Calculated properties

## BaPdP₂ (space group Amm2)
r2SCAN+rVV10 results
R at λ = 450 nm: 30 %
R at λ = 550 nm: 35 %
R at λ = 633 nm: 30 %
R at λ = 650 nm: 28 %

## Mn₃GaC₂ (space group P6₃/mmc)
DFT (r2SCAN) results
R at λ = 450 nm: 51 %
R at λ = 550 nm: 52 %
R at λ = 633 nm: 54 %
R at λ = 650 nm: 54 %

## Ce₃B₂N₄ (space group Immm)
DFT (r2SCAN) results
R at λ = 450 nm: 34 %
R at λ = 550 nm: 38 %
R at λ = 633 nm: 33 %
R at λ = 650 nm: 32 %

## Pd₃PtGe₄ (space group Pm)
DFT (r2SCAN) results
R at λ = 450 nm: 53 %
R at λ = 550 nm: 55 %
R at λ = 633 nm: 53 %
R at λ = 650 nm: 53 %

## ScTiZn₂ (space group P4/mmm)
DFT (r2SCAN) results
R at λ = 450 nm: 50 %
R at λ = 550 nm: 50 %
R at λ = 633 nm: 51 %
R at λ = 650 nm: 50 %

## Pd2Pt3Zn3 (space group Immm)
DFT (r2SCAN) results
R at λ = 450 nm: 63 %
R at λ = 550 nm: 66 %
R at λ = 633 nm: 64 %
R at λ = 650 nm: 64 %

## YMg₃Pd₄ (space group P4/mmm)
DFT (r2SCAN) results
R at λ = 450 nm: 52 %
R at λ = 550 nm: 56 %
R at λ = 633 nm: 66 %
R at λ = 650 nm: 68 %

## Y₄ZrSb₅ (space group I4/m)
r2SCAN+rVV10 results
R at λ = 450 nm: 40 %
R at λ = 550 nm: 42 %
R at λ = 633 nm: 41 %
R at λ = 650 nm: 41 %

## Zr₄Ag₃ (space group I4/mmm)
DFT (r2SCAN) results
R at λ = 450 nm: 61 %
R at λ = 550 nm: 57 %
R at λ = 633 nm: 56 %
R at λ = 650 nm: 56 %

## Ca₃In₂Ga₂ (space group C2/m)
DFT (r2SCAN) results
R at λ = 450 nm: 53 %
R at λ = 550 nm: 54 %
R at λ = 633 nm: 57 %
R at λ = 650 nm: 57 %

## Ra (space group Im3̄m)
DFT (r2SCAN) results
R at λ = 450 nm: 60 %
R at λ = 550 nm: 67 %
R at λ = 633 nm: 56 %
R at λ = 650 nm: 56 %

## Pd₂Pt₂Cu₅ (space group P1̄)
DFT (r2SCAN) results
R at λ = 450 nm: 57 %
R at λ = 550 nm: 62 %
R at λ = 633 nm: 65 %
R at λ = 650 nm: 65 %